Calculated properties

SnSi2CGe2 (Cm) by r²SCAN => shortest bond length from Si to its first coordination sphere 1.893 Å, longest Si–X distance (X = first-shell neighbor) 2.072 Å
moganite (SiO$_{2}$) (C2/c, No. 15) by r²SCAN => shortest bond length from Si to its first coordination sphere 1.611 Å, longest Si–X distance (X = first-shell neighbor) 1.622 Å
Ge1 Ni2 Pt2 Si3 (Pm, No. 6) by PBE => shortest bond length from Si to its first coordination sphere 2.355 Å, longest Si–X distance (X = first-shell neighbor) 2.845 Å
S8 Si3 Sn1 (C2, No. 5) by PBE => shortest bond length from Si to its first coordination sphere 2.136 Å, longest Si–X distance (X = first-shell neighbor) 2.170 Å
O4 Si1 Sn1 (P2$_{1}$, No. 4) by PBE => shortest bond length from Si to its first coordination sphere 1.617 Å, longest Si–X distance (X = first-shell neighbor) 1.644 Å
SnSi3CGe3 (Cm) by PBEsol => shortest bond length from Si to its first coordination sphere 1.901 Å, longest Si–X distance (X = first-shell neighbor) 2.586 Å